DFT results

Within DFT-PBEsol, the band of the bend of SiH bonded to two C and Si (the higher in wavenumber of 2 such; one mode per cell) at the reacting site after the step C2H2(g) → C2H2* (at the two atoms of one dimer (bare Si and bare Si)) on otherwise H-covered 3C-SiC(001)-2×1 (simulation cell of 1.5 nm²) (remark: not checked against measurements; the product may have lower forms; less sure, as it couples to atoms that were held) is found to have an infrared intensity (per cell, field normal to the surface) of 0.0 km/mol. a free-standing (001) film of 6 cation layers cut from polar orthorhombic (Pca21) ZrO2 (polar axis c, with 1 × (F⁻ added on the positive face and H⁺ added on the negative face) per 27 Å² cell) was studied in r2SCAN+rVV10 (remark: not checked against measurements), where its surface stress along the cell's 5.06 Å edge (positive if tensile) equals 1.72 N/m, its surface stress perpendicular to the cell's 5.06 Å edge (positive if tensile) equals -0.70 N/m and its magnitude of the shear surface stress along the cell's 5.06 Å edge equals 2.19 N/m. A nearest-neighbor V$_{\mathrm{Ga}}$–F$_{\mathrm{O}}$ pair in beta-Ga$_{2}$O$_{3}$ (charge +1, spin 3/2, on the Ga site with 4 O at a mean 1.84 Å and the O site with 3 Ga at a mean 1.91 Å, about Cs symmetry, nucleus: O with 3 Ga at 1.85 to 1.96 Å, 2.53 Å from the atom with the most spin, mean of 2 alike) was studied in DFT-HSE06 (remark: the ground state is unsure), where its principal ¹⁷O hyperfine value (smallest in size) equals -2.59 MHz, its principal ¹⁷O hyperfine value (middle in size) equals -2.85 MHz, its principal ¹⁷O hyperfine value (largest in size) equals -18.2 MHz and its core-polarization part of the isotropic ¹⁷O hyperfine coupling equals 4.24 MHz. Within DFT-r2SCAN, an O atom (bonded to 1 In and 2 Ga; 3.35 Å from the defect) at an O vacancy holding one H (charge -1; as H on metal; the missing O was bonded to 2 In and 1 Ga; nearest metals In at 1.4 Å, In at 1.8 Å, Ga at 2.3 Å, Zn at 3.4 Å and Zn at 3.4 Å) in In-Ga-Zn oxide (amorphous, 1:3:2 metal atomic ratio) (remark: not checked against measurements; a learned potential made the glass; metals trap two of the electrons, and in HSE06 such forms are almost never as stable as charge +1; without the cell's charged background, about 0.2 eV higher per unit of positive charge; with the core hole its sign may differ) is found to have an initial-state O 1s binding-energy shift (relative to its element's mean in the defect-free film) of -0.19 eV and an initial-state O 1s binding-energy shift (relative to the same atom without the defect) of -0.22 eV. Within DFT-r2SCAN, a nearest-neighbor H$_{\mathrm{i}}$–V$_{\mathrm{W}}$ pair in 2H-WSe$_{2}$ (#194) (2H polytype, at the measured lattice, charge -1, C2v symmetry) (remark: the ground state's spin is unsure; may depend on the cell's size and k-points) is found to have a mean distance from H to 2 W neighbours (for the defect's H) of 1.857 Å and a net spin moment of 0 μB. Within PBEsol ΔSCF on r2SCAN+rVV10 geometries, a C atom (in C4F2; bonded to C, and to N and 2 Ta of the surface) of reacted hexafluorobutadiene (split into C4F2 (on N and Ta) and 4 × F (on Ta)) on distorted, bare (100) slab of cubic TaN (adsorbed at an areal density of 0.65/nm²) (remark: not checked against measurements; the thin slab distorts; the surface is metastable, as it has a lower form; the slab is probably too thin, so it may be 0.4 eV off; other products may be lower) is found to have a core-level C 1s binding-energy shift (relative to C bonded to 2 F and C in gaseous C4F6, after adding the adsorbate-free surface's work function) of -8.02 eV. An inhibitor layer of p-toluidine (bound by toluidine → C7H8N* + ½ H2) on bare Cu(111) (1.48 nm² cell) was studied in r2SCAN+rVV10 (remark: this method missed its lab check on layers' densities and losses), where its reaction energy per added molecule (from 0 to 0.7 per nm²) equals -0.64 eV, its reaction energy per added molecule (from 0.7 to 1.3 per nm²) equals -0.56 eV, its reaction energy per added molecule (from 1.3 to 2 per nm²) equals -0.51 eV, its reaction energy per added molecule (from 2 to 2.7 per nm²) equals -0.37 eV, its reaction energy per added molecule (from 2.7 to 3.4 per nm²) equals -0.59 eV and its reaction energy per added molecule (from 3.4 to 4 per nm²) equals -0.50 eV. gaseous Ta(NtBu)Br3⁻ (doublet, anion of: tribromo(tert-butylimido)tantalum) was studied in ωB97X-D3(BJ), where its largest Br-Ta-N angle equals 113 degrees. H + MoF$_{5}$ → HF + MoF$_{4}$ (abstraction, gas phase) was studied in PBE0-D3(BJ)//ωB97X-D3(BJ) (remark: the same calculation in ωB97M-V missed its lab check on activation energies), where its activation enthalpy at 298 K (from separated reactants, triplet path) equals 27.6 kJ/mol. The reaction [C4H7O]* + Hf(OtBu)4 → OtBu* + [C4H7O]Hf(OtBu)3* (Hf(OtBu)4 = tetrakis(tert-butoxo)hafnium) at a full inhibitor layer of butanal (bound by butanal → C4H7O* + ½ H2; 3.8 per nm²), less one molecule per cell, on clean ruthenium (0001) surface (supercell area of 1.57 nm²) was studied in r2SCAN+rVV10, where its reacting Hf-O distance at the transition state (shorter of two) equals 2.10 Å, its reacting Hf-O distance at the transition state (longer of two) equals 2.88 Å, its reacting O-Ru distance at the transition state (shorter of two) equals 2.52 Å and its reacting O-Ru distance at the transition state (longer of two) equals 3.55 Å. The 11 O atoms (those within 4 Å of the defect) at an O vacancy (charge +2; the missing O was bonded to 1 In and 2 Ga; nearest metals Ga at 2.1 Å, In at 2.4 Å, Ga at 2.5 Å, Ga at 3.2 Å and Ga at 3.4 Å) in In-Ga-Zn oxide (amorphous, 1:2:1 metal atomic ratio) was studied in DFT-r2SCAN (remark: not checked against measurements; a learned potential made the glass; without the cell's charged background, about 0.2 eV higher per unit of positive charge), where its mean initial-state O 1s binding-energy shift (relative to the same atoms without the defect) equals 0.32 eV. the gas-phase dissociation SiMe(OSiH3) → Si(OSiH3) + CH3 was studied in r2SCAN-D4//ωB97X-D3(BJ) (remark: not checked against measurements), where its bond dissociation energy at 0 K equals 2.93 eV.